Computed values

| Compound | Symmetry | Case | Theory | Remark | Electron affinity χ [eV] |
|---|---|---|---|---|---|
| 4H-SiC | P63mc | (10-10) surface, 5.3 Å film, hydrogen-capped | HSE06@PBE | - | 1.52 |
| tetragonal silver gallium sulfide(110) surface | - | 4.1-Å-thick slab | HSE06@PBE | - | 3.48 |
| WSTe | R3m | sheet, 1 layer | r²SCAN+D3(BJ) | doubtful | 3.07 |
| ordered Sn0.5Ge0.5S(010) surface | Cm | 7.8-Å-thick slab | DFT (LDA) | - | 4.02 |